| Crystal | Space group | Case | Functional | Result |
|---|---|---|---|---|
| La₈Sb₃As₂S₃ | C2/m | uniaxial strain ε = +1% along [001] | r2SCAN meta-GGA | longest La bond length in the first coordination shell 3.200 Å; ⟨ε⊥⟩ -0.284 % |
| LaMoN₃ | P2₁/m | under biaxial strain of +1% in the (001) plane | HSE06 hybrid DFT | longest La bond length in the first coordination shell 2.547 Å |
| LaY₂RhPd₂Al₃ | Amm2 | uniaxial strain ε = +3% along [001] | r2SCAN meta-GGA | longest La bond length in the first coordination shell 3.399 Å |
| LaNi | Cmcm | under biaxial strain of -2% in the (001) plane | r2SCAN meta-GGA | longest La bond length in the first coordination shell 3.151 Å; perpendicular strain ε⊥ along the (001) normal 2.612 % |
| lanthanum yttrium oxide | Imma | - | HSE06 hybrid DFT | longest La bond length in the first coordination shell 2.460 Å |
| Ba2LaTaO6 | P21/c | +1.2% biaxial strain in the (010) plane | HSE06 hybrid DFT | longest La bond length in the first coordination shell 2.424 Å; perpendicular strain ε⊥ along the (010) normal -1.095 % |
| LaYNi₂Ge₄ | Amm2 | under biaxial strain of +1.5% in the (001) plane | r2SCAN meta-GGA | longest La bond length in the first coordination shell 3.475 Å; perpendicular strain ε⊥ along the (001) normal -1.411 % |
| La4IrRh3Au2 | Cm | +2.25% uniaxial strain along [100] | r2SCAN meta-GGA | longest La bond length in the first coordination shell 3.499 Å; ⟨ε⊥⟩ -0.771 % |
| La4Ir3Zn | Pmm2 | +1.5% uniaxial strain along [100] | r2SCAN meta-GGA | longest La bond length in the first coordination shell 3.397 Å; ⟨ε⊥⟩ -0.555 % |
| La₄Pd₃Rh | P1̄ | under biaxial strain of +2% in the (001) plane | r2SCAN meta-GGA | longest La bond length in the first coordination shell 3.326 Å; perpendicular strain ε⊥ along the (001) normal -2.466 % |
| Ba₃CaLa₂N₄ | Pm | at 3 gigapascals | r2SCAN meta-GGA | longest La bond length in the first coordination shell 2.661 Å; volume change -8.299 % |
| La4GeSi3 | Pmm2 | +1.5% biaxial strain in the (001) plane | r2SCAN meta-GGA | longest La bond length in the first coordination shell 3.346 Å; perpendicular strain ε⊥ along the (001) normal -0.847 % |